Computed values

| Compound | Space group | System | Theory | Remark | Result |
|---|---|---|---|---|---|
| copper (111) surface, bare before adsorption, with 1.5 × 10¹⁴ I atoms/cm² adsorbed | - | removal of one surface atom as Cu(g), 0.66 nm² surface cell | rev-vdW-DF2//r2SCAN+rVV10 | not checked against measurements; an upper bound | removal energy of the most easily removed site found, with surface species providing any ligands 4.07 eV |
| polar Pca2₁ phase of HfO$_2$ with 3.12 cat.% Sn | - | fully relaxed, one Hf$_{31}$SnO$_{64}$ special quasirandom structure (SQS), single-domain, x_1 along the long axis and x_3 along P, with P referenced to fluorite | HSE06 | not checked against measurements | elastic stiffness C$_{11}$ 354 GPa; elastic stiffness C$_{22}$ 419 GPa; elastic stiffness C$_{33}$ 409 GPa; elastic stiffness C$_{23}$ 129 GPa; elastic stiffness C$_{13}$ 93 GPa; elastic stiffness C$_{12}$ 134 GPa |
| HfO2 | Pca21 | C on O's site next to Si on Hf's site, in its lowest form at each charge | DD-r2SCAN | not checked against measurements | transition level (+/2-) above E$_v$ 4.03 eV; pressure dependence of the (+1/-2) level above E$_V$, d(E$_T$ − E$_V$)/dP 12 meV/GPa; pressure coefficient of E$_C$ − ε(+1/-2) -1 meV/GPa |
| InGaZnO$_4$ (amorphous) | - | O atom (bonded to 1 In, 2 Ga and 1 Zn; 3.66 Å from the defect) at an O vacancy (charge +2; the missing O was bonded to 2 In and 2 Zn; nearest metals Zn at 2.1 Å, In at 2.3 Å, In at 2.4 Å, Zn at 2.6 Å and Ga at 3.2 Å) | LAK on r2SCAN geometries | such values missed their lab check; a learned potential made the glass | ¹⁷O quadrupole coupling constant (C_Q) 3.15 MHz |
| reaction Ru(cyclo[CH2CHCHCHCHCH])(CO)3* → Ru(CO)3* + cyclo[CH2CHCHCHCHCH]* on Ru/Si-terminated CsCl-type RuSi(110) | - | - | harmonic transition-state theory on RPBE//rev-vdW-DF2 | only an estimate, as no saddle converged | log₁₀ of the forward rate constant k$_f$ (s⁻¹) at 200 °C 11.1; log₁₀ of the forward rate constant k$_f$ (s⁻¹) at 300 °C 11.5; log₁₀ of the forward rate constant k$_f$ (s⁻¹) at 400 °C 11.8; log10 of the backward rate constant in site⁻¹ s⁻¹ at 300 °C and unit coverages 3.1 |
| the gas-phase reaction Si(CH3)3(NHSi(CH3)3) + C6H5OH → Si(CH3)3(OC6H5) + Si(CH3)3(NH2) | - | second reactant: a molecular model of a phenolic hydroxyl; surface modeled: an oxidised carbon mask, or a resist | ωB97X-D3(BJ) | - | Si-O bond length in the first product (bond formed by the reaction) 1.67 Å; Mayer bond order of the new Si-O bond in the first product 1.07; Hirshfeld charge of Si in the first product 0.44 e; r_H–N (new bond in product 2) 1.01 Å; Mayer's bond order for the new hydrogen-nitrogen bond in the second-listed product 0.95 |
| gas-phase dissociation GeH(OMe)3 → Ge(OMe)3 + H | - | - | PBE0-D3(BJ)//ωB97X-D3(BJ) | not checked against measurements | 0 K bond dissociation energy 3.32 eV |
| methylated a-SiO$_2$ (SiOCH model) with 2.8 Si-CH$_3$ and 1.4 OH per nm² | - | reaction O-H* + Ru(chd)(CO)3 → O-Ru(CO)3(chd·H)* (Ru(chd)(CO)3 = tricarbonyl(1,3-cyclohexadiene)ruthenium) at a full inhibitor layer of butylphosphonic acid (bound by BuPO3H2 + OH* → PC4H10O3* + H2O; 0.7 per nm²), 1.45 nm² supercell | HSE06-D3(BJ)//r2SCAN+rVV10 | not checked against measurements; a higher saddle may lie on the way; an unconfirmed saddle; one patch of a glass that a learned potential made; the slab may have a lower form | transition-state energy relative to the separated reactants 2.55 eV; activation energy from the adsorbed state 3.30 eV; ΔE$_{TS}$ = E$_{TS}$(with inhibitor) − E$_{TS}$(without inhibitor), best site on each surface 1.96 eV |
| bare β-Ga2O3(010) | - | C atom (in C5HF6O2; bonded to H and 2 C, and to Ga of the surface) of reacted hexafluoroacetylacetone (enol) (split into C5HF6O2 (on Ga and O) and H (on O)), coverage 0.73 per nm² | r2SCAN on r2SCAN+rVV10 geometries | the surface is metastable, as it has a lower form; other products may be lower | ground-state Bader charge of C -0.27 e; net Bader charge of the core-ionized carbon atom, core-hole charge included -1.17 e; change in adsorbate Bader electron population from the ground state to the core-hole state (overestimates electron transfer) 0.37 |
| a 5-atom Mo cluster on bare TiC(100) | - | unreacted with the surface | r2SCAN+rVV10 | this method missed its lab check; the program warned about an electronic state | energy of the heaped or upright form less the flat-lying form -0.12 eV |
| interstitial Cl in amorphous In-Ga-Zn-O with an In:Ga:Zn atomic ratio of 1:2:1 | - | where at net charge -1 it sits as a chloride ion forming a 2.31 Å Cl–Zn bond plus 2.96 Å and 2.99 Å Cl–In bonds, electron chemical potential at the CBM, referred to (1/2)Cl$_2$ | HSE06 | a learned potential made the glass; not checked against measurements; one site in one model | E^f (q = -1) -1.66 eV |
| O vacancy near an interface of the HfO$_2$/SiO$_2$/Si(001) stack | - | 0.1 Å into the amorphous HfO2 from interface 2, the first interface of SiO2 with HfO2, at a site bonded to 2 Hf + 1 Si, Fermi level at the VBM of Si, against O2 molecules | r2SCAN | one site in one model; the defect moves or rebonds away from this site; not checked against measurements | defect formation energy E$_f$ for q = +1 6.26 eV |
| InP | F$\bar{4}$3m | (110) cleavage through a layer of interstitial H, hydrogen sheet of 8.11 atoms per nm², i.e. 2 per primitive 1×1 cell, uncharged cell, split between atomic planes separated by 2.09 Å, each half ending in indium and phosphorus | r2SCAN | not checked against measurements; the guests' form in the crystal is probably only metastable | change in the work of rigid separation from the pure host value, per hydrogen atom -0.07 eV; maximum traction under rigid separation 13.9 GPa; relative change in maximum cleavage stress compared with the pristine crystal -3.7 % |
| clean (110)-oriented RuAl surface | - | C atom (bonded to F, and to 2 Ru of the surface) of intact adsorbed CF, θ = 1.00 nm⁻² | PBEsol ΔSCF on r2SCAN+rVV10 geometries | its lab check passed, but had no case like this; at best metastable, as a reacted form is lower | C 1s binding energy (referenced to the Fermi level, calibrated to one measured line) 285.67 eV |
| subsurface P interstitial in Ir(111) | - | P: 1.7 at./nm², strongest-binding site 2.15–4.3 Å deep | rev-vdW-DF2 | a host atom moved far off its site | Δr$_{max}$ (host atoms) 1.45 Å; host deformation energy 4.28 eV |
| gaseous GaH2(NHtBu)⁺ | - | doublet, cation of: (tert-butylamido)dihydridogallium | ωB97X-D3(BJ) | - | Ga Hirshfeld charge 0.59 e; Hirshfeld charge per terminal H on the central Ga atom -0.07 e; Hirshfeld charge on the tert-butylamido ligand 0.54 e; Hirshfeld atomic spin population of gallium 0.03; spin population (Hirshfeld) of each terminal hydrogen attached to the central gallium 0.02; Hirshfeld spin population on the tert-butylamido ligand 0.94 |
| a-TiO$_2$ with an OH site density of 4.1 sites/nm² | - | reaction [C2H3O2]* + Hf(NMe2)4 → NMe2* + [C2H3O2]Hf(NMe2)3* (Hf(NMe2)4 = tetrakis(dimethylamido)hafnium) at a full inhibitor layer of acetic acid (bound by AcOH + OH* → C2H3O2* + H2O; 4.1 per nm²), 1.46 nm² supercell | HSE06-D3(BJ)//r2SCAN+rVV10 | not checked against measurements; a higher saddle may lie on the way; an unconfirmed saddle; one patch of a glass that a learned potential made | transition-state energy relative to the separated reactants -0.31 eV; activation energy from the adsorbed state 0.69 eV |
| Mo | Im-3m | Al migration by the vacancy mechanism, on Mo's site, paired with a vacancy of Mo | r2SCAN | - | net Bader charge of the Al atom in the transition state 1.07 e; m_Al at the TS 0.0 Bohr magnetons; relaxation volume at the saddle point -7.3 Å3; d$_{min}$(Al-Mo) at the TS 2.70 Å |
| splitting of a free Mo(O)HCl molecule into neutral MoOCl and H fragments | - | - | B2GP-PLYP-D3(BJ)//ωB97X-D3(BJ) | not checked against measurements | 0 K bond dissociation energy 2.87 eV |
| AlRh | Pm$\bar{3}$m | free-standing (100) nanofilm (thickness 3.13 nm), atomic layers: 21, termination: Al on both faces | RPBE on rescaled r2SCAN geometries | - | Fermi-level DOS per atom 0.402 states/(eV atom) |
| SiH adsorbed on the Si-terminated C54 TiSi$_2$(111) surface | - | - | RPBE//rev-vdW-DF2 | the same calculation in rev-vdW-DF2 missed its lab check | reaction energy of formation from gaseous SiH$_4$ and gaseous H$_2$ 0.19 eV |
| organosilicate glass (SiCOH) with CH2 as a quarter of its bridges (modelled as Si32C16O48H32) | - | reaction Si-O + HBr → Si-Br + H-O of one molecule with one Si-O bond, at one 1.62 Å bond picked as typical, with the attacked Si bonded to 4 O, and the leaving O to 2 Si at an angle of 144° to the bond | r2SCAN+rVV10 | this method missed its lab check on reaction energies; the glass is a bond-switching model; the attacked bond doesn't fully break | energy change on reaction, starting from the free gas and the gas-free glass (negative when favoured) 0.86 eV |
| bare TiN(100) | - | MoO2Cl2 adsorbed on a full inhibitor layer of benzenethiol (bound by PhSH → C6H5S* + ½ H2; 2.8 per nm²), less one molecule per cell,, 1.78 nm² cell, gas at 10 Pa | transition-state theory on rev-vdW-DF2//r2SCAN+rVV10 | not checked against measurements; its electronic state is in doubt; with estimated vibrations | log₁₀ of the equilibrium fractional surface coverage of the undissociated molecule at 400 °C, reactions excluded 0.0 |
| the gas-phase dissociative electron attachment e⁻ + HfH(iPr)3 → HfH(iPr)2 + iPr⁻ | - | - | r2SCAN-D4//ωB97X-D3(BJ) | not checked against measurements | thermodynamic threshold (T = 0 K) 3.36 eV |
| H$_2$SO$_4$-assisted hydrolysis of the Si–O bond in Si(CH$_3$)(OH)$_2$-OSiH$_3$ (a low-k organosilicate cluster model) in aqueous solution | - | microsolvated by 3 additional H2O, c(preassociated etchant) = 1 mol/L, associative path | B3LYP-D4/C-PCM | this method missed its lab check | Gibbs free energy rise ΔG (25 °C, between the two barrier-defining points of ωB97M-V) 82.9 kJ mol⁻¹ |
| clean cobalt (0001) surface | - | HfCl4 adsorbed on a full inhibitor layer of acetylacetone (enol) (bound by Hacac → C5H7O2* + ½ H2; 2.7 per nm²), less one molecule per cell,, 10 Pa gas pressure, 1.47 nm² cell | transition-state theory on r2SCAN+rVV10 | not checked against measurements; with estimated vibrations | log₁₀ of the equilibrium fractional surface coverage of the undissociated molecule at 250 °C, reactions excluded 0.0 |
| N$_2$ on Ni-terminated δ-Ni$_2$Si(100), axes b < a < c | - | - | rev-vdW-DF2 | - | smallest bond length between N of the adsorbate and Ni of the surface 1.82 Å; length of the N–N bond in the adsorbed state 1.12 Å |
| MoCl5 adsorbed on bare CoSi2(111), ending in a Si-Co-Si trilayer | - | coverage 0.91 per nm², intact | r2SCAN+rVV10 | at best metastable, as a reacted form is lower in r2SCAN+rVV10 | total Bader charge summed over the adsorbate atoms, net of nuclear charge -1.56 e; work function shift upon adsorption 0.36 eV; absolute Hirshfeld spin moment of the adsorbate 2.53 Bohr magnetons |
| Cu$_4$SrAs$_2$ | R$\bar{3}$m | r2SCAN-relaxed structure | LAK | - | Sharvin conductance per unit area through the (0001) plane 0.185 ×10¹⁵ S/m²; Sharvin conductance per unit area through the (10$\bar{1}$0) plane 0.232 ×10¹⁵ S/m²; Sharvin conductance per unit area through the (11$\bar{2}$0) plane 0.227 ×10¹⁵ S/m²; Sharvin conductance per unit area through the (10$\bar{1}$1) plane 0.236 ×10¹⁵ S/m² |
| Si substituting for C close to the interface between SiO$_2$ and 4H-SiC(11$\bar{2}$0) | - | 0.3 Å into the 4H-SiC from interface 2, at a site bonded to 1 O + 3 Si, Fermi level at the VBM of 4H-SiC, against Si and graphite | r2SCAN | one site in one model; not checked against measurements | defect formation energy E$_f$ for q = +1 0.33 eV; defect formation energy E$_f$ for q = 0 1.28 eV |
| sapphire (Al$_2$O$_3$) | - | Fe$_{i}$, charge 0, spin 1, about S6 symmetry, nucleus: O with 4 Al at 1.86 to 1.98 Å, 4.65 Å from the atom with the most spin, mean of 6 alike | HSE06 | - | isotropic hyperfine parameter a for ¹⁷O -0.88 MHz; b(¹⁷O) in A∥ = a + 2b -0.16 MHz; ¹⁷O C$_Q$ 2.36 MHz; electric field gradient asymmetry parameter 0.56; spin-up minus spin-down electron count in the atom's Voronoi cell 0.001 electrons |
| adsorbed cyclo[CH$_2$CH$_2$CH$_2$CHCH] on the Si-terminated PtSi(011) surface (axes b < a < c) | - | - | rev-vdW-DF2 | this method missed its lab check on binding energies | Gibbs adsorption energy within the harmonic approximation at 200 °C and 10 Pa -0.44 eV; Gibbs adsorption energy within the harmonic approximation at 300 °C and 10 Pa -0.15 eV; Gibbs adsorption energy within the harmonic approximation at 400 °C and 10 Pa 0.13 eV |